Ba2As2O7 [Pnma] by HSE06 → HSE06 Fermi surface complexity factor for electrons 1, minimum eigenvalue of the electron effective mass tensor at the HSE06 level 0.46 m_e, largest principal electron effective mass (HSE06) 0.55 m_e, min[E_CB2(k) − E_CB1(k)] for k near the CBM (HSE06) 0.67 eV, assured electron complexity factor (HSE06) 1, assured electron density-of-states effective mass (HSE06) 0.50 m_e
SrBe3O4 (strontium beryllium oxide) [P-62c, no. 190] by HSE06 → HSE06 Fermi surface complexity factor for electrons 1, minimum eigenvalue of the electron effective mass tensor at the HSE06 level 0.47 m_e, largest principal electron effective mass (HSE06) 0.57 m_e, min[E_CB2(k) − E_CB1(k)] for k near the CBM (HSE06) 0.65 eV, assured electron complexity factor (HSE06) 1, assured electron density-of-states effective mass (HSE06) 0.49 m_e
MgBe2N2 (magnesium beryllium nitride) [P-3m1, no. 164] by HSE06 → HSE06 Fermi surface complexity factor for electrons 7, minimum eigenvalue of the electron effective mass tensor at the HSE06 level 0.46 m_e, largest principal electron effective mass (HSE06) 1.29 m_e, min[E_CB2(k) − E_CB1(k)] for k near the CBM (HSE06) 2.1 eV, assured electron complexity factor (HSE06) 7, assured electron density-of-states effective mass (HSE06) 2.13 m_e
SrCa2O3 (strontium calcium oxide) [P-3m1, no. 164] by HSE06 → HSE06 Fermi surface complexity factor for electrons 3.5, minimum eigenvalue of the electron effective mass tensor at the HSE06 level 0.53 m_e, largest principal electron effective mass (HSE06) 0.58 m_e, min[E_CB2(k) − E_CB1(k)] for k near the CBM (HSE06) 2.11 eV, assured electron complexity factor (HSE06) 3.5, assured electron density-of-states effective mass (HSE06) 1.26 m_e
ordered Mg0.8Zn0.2O [I4/mmm, no. 139] by HSE06 → HSE06 Fermi surface complexity factor for electrons 1, minimum eigenvalue of the electron effective mass tensor at the HSE06 level 0.35 m_e, largest principal electron effective mass (HSE06) 0.45 m_e, min[E_CB2(k) − E_CB1(k)] for k near the CBM (HSE06) 2.39 eV, assured electron complexity factor (HSE06) 1, assured electron density-of-states effective mass (HSE06) 0.37 m_e
Ca4CdO5 (calcium cadmium oxide) [I4/m, no. 87] by HSE06 → HSE06 Fermi surface complexity factor for electrons 1, minimum eigenvalue of the electron effective mass tensor at the HSE06 level 0.41 m_e, largest principal electron effective mass (HSE06) 0.44 m_e, min[E_CB2(k) − E_CB1(k)] for k near the CBM (HSE06) 2.64 eV, assured electron complexity factor (HSE06) 1, assured electron density-of-states effective mass (HSE06) 0.41 m_e
LaAgO2 (lanthanum silver oxide) [R-3m, no. 166] by HSE06 → HSE06 Fermi surface complexity factor for electrons 3.7, minimum eigenvalue of the electron effective mass tensor at the HSE06 level 0.69 m_e, largest principal electron effective mass (HSE06) 0.84 m_e, min[E_CB2(k) − E_CB1(k)] for k near the CBM (HSE06) 2.09 eV, assured electron complexity factor (HSE06) 1.1, assured electron density-of-states effective mass (HSE06) 0.78 m_e
2H-YCuO2 by HSE06 → HSE06 Fermi surface complexity factor for electrons 3.4, minimum eigenvalue of the electron effective mass tensor at the HSE06 level 0.73 m_e, largest principal electron effective mass (HSE06) 0.92 m_e, min[E_CB2(k) − E_CB1(k)] for k near the CBM (HSE06) 0.49 eV, assured electron complexity factor (HSE06) 3.4, assured electron density-of-states effective mass (HSE06) 1.78 m_e
CaNd2Al2O7 [I4/mmm] by HSE06 (remark: without spin-orbit coupling) → HSE06 Fermi surface complexity factor for electrons 1, minimum eigenvalue of the electron effective mass tensor at the HSE06 level 0.53 m_e, largest principal electron effective mass (HSE06) 0.79 m_e, min[E_CB2(k) − E_CB1(k)] for k near the CBM (HSE06) 1.57 eV, assured electron complexity factor (HSE06) 1, assured electron density-of-states effective mass (HSE06) 0.59 m_e
SrCdO2 [R-3m] by HSE06 → HSE06 Fermi surface complexity factor for electrons 1, minimum eigenvalue of the electron effective mass tensor at the HSE06 level 0.29 m_e, largest principal electron effective mass (HSE06) 0.31 m_e, assured electron complexity factor (HSE06) 1, assured electron density-of-states effective mass (HSE06) 0.29 m_e, min[E_CB2(k) − E_CB1(k)] for k near the CBM (HSE06, up to 5 eV) 4.26 eV
tetragonal Bi4Ti3O12 by HSE06 → HSE06 Fermi surface complexity factor for electrons 0.9, minimum eigenvalue of the electron effective mass tensor at the HSE06 level 0.44 m_e, largest principal electron effective mass (HSE06) 1.16 m_e, min[E_CB2(k) − E_CB1(k)] for k near the CBM (HSE06) 0.20 eV, assured electron complexity factor (HSE06) 0.9, assured electron density-of-states effective mass (HSE06) 0.52 m_e
Sr3(AsO4)2 [R-3m] by HSE06 → HSE06 Fermi surface complexity factor for electrons 1, minimum eigenvalue of the electron effective mass tensor at the HSE06 level 0.41 m_e, largest principal electron effective mass (HSE06) 0.42 m_e, min[E_CB2(k) − E_CB1(k)] for k near the CBM (HSE06) 1.27 eV, assured electron complexity factor (HSE06) 1, assured electron density-of-states effective mass (HSE06) 0.41 m_e
PbAs2O6 [P-31m, no. 162] by HSE06 → HSE06 Fermi surface complexity factor for electrons 1, minimum eigenvalue of the electron effective mass tensor at the HSE06 level 0.37 m_e, largest principal electron effective mass (HSE06) 0.40 m_e, min[E_CB2(k) − E_CB1(k)] for k near the CBM (HSE06) 1.6 eV, assured electron complexity factor (HSE06) 1, assured electron density-of-states effective mass (HSE06) 0.37 m_e
calcite-type GaBO3 by HSE06 → HSE06 Fermi surface complexity factor for electrons 1.2, minimum eigenvalue of the electron effective mass tensor at the HSE06 level 0.45 m_e, largest principal electron effective mass (HSE06) 1.57 m_e, min[E_CB2(k) − E_CB1(k)] for k near the CBM (HSE06) 2.19 eV, assured electron complexity factor (HSE06) 1.2, assured electron density-of-states effective mass (HSE06) 0.67 m_e
SrAl4O7 [P63/m] by HSE06 → HSE06 Fermi surface complexity factor for electrons 1, minimum eigenvalue of the electron effective mass tensor at the HSE06 level 0.45 m_e, largest principal electron effective mass (HSE06) 0.51 m_e, min[E_CB2(k) − E_CB1(k)] for k near the CBM (HSE06) 0.58 eV, assured electron complexity factor (HSE06) 1, assured electron density-of-states effective mass (HSE06) 0.46 m_e
Ba2HfSnO6 (barium hafnium tin oxide) [Fm-3m, no. 225] by HSE06 → HSE06 Fermi surface complexity factor for electrons 1, minimum eigenvalue of the electron effective mass tensor at the HSE06 level 0.37 m_e, largest principal electron effective mass (HSE06) 0.37 m_e, min[E_CB2(k) − E_CB1(k)] for k near the CBM (HSE06) 0.50 eV, assured electron complexity factor (HSE06) 1, assured electron density-of-states effective mass (HSE06) 0.36 m_e